Task: estimate the G₀W₀@r2SCAN result for HfTaNi6 (P-6m2).
Answer: inelastic lifetime τ of 2 eV electrons in the G0W0 approximation 7.7 fs, G0W0 electron inelastic scattering length at 2 eV 1.8 nm, G0W0 electron inelastic scattering length at 5 eV 1.0 nm, τh at 2 eV (G₀W₀) 5.9 fs and G0W0 hole inelastic mean free path at 2 eV 0.8 nm

Q: What does r2SCAN meta-GGA give for Ca5Pt3 (I4/mcm)?
A: The cell volume per atom is 24.1 Å^3/atom.

Q: What does r2SCAN meta-GGA give for Hf3O (R-3c)?
A: The enthalpy of formation is -1.46 eV per atom.

Task: estimate the r2SCAN meta-GGA result for Ag2CuCoO4(11-1) surface (P2/m).
Answer: IP 5.35 eV